DFT results

LDA run on ordered Cs0.5Rb0.5LiS [P4mm] finished: calculated Eg (direct) = 2.617 eV
HSE06 run on LuTaO4 (lutetium tantalate) [P2/c], under uniaxial strain of +2.4% in the [010] direction, other dimensions fixed finished: calculated bandgap = 6.1 eV
PBEsol run on Zn3BeS4 [P-43m] finished: total (electronic + ionic) dielectric constant = 9
PBEsol run on Mo5Nb2Ta [I4/mmm] finished: DOS within ~0.2 eV of EF = 0.529 states/eV per atom, modulus of rigidity (Hill average) = 104.8 GPa, E_VRH = 275.4 GPa, C11 = 378.0 GPa, C12 = 211.8 GPa, C13 = 151.6 GPa
SevenNet-l3i5 (machine-learned potential) run on Ti2ZrC [Cmmm] (remark: without LO-TO splitting) finished: highest optical phonon frequency at Γ = 678 cm^-1
PBEsol+D3(BJ) run on Ga2CuAsS2 [I-4m2], uniaxial strain ∥ [100]: -2% finished: mean atomic volume = 19 Å³ per atom
PBEsol run on Ca4GeAs [P4/mmm] finished: calculated bandgap = 0.0 eV
PBEsol run on Sc2SSe2 [C2/m] finished: mean atomic volume = 22 Å³ per atom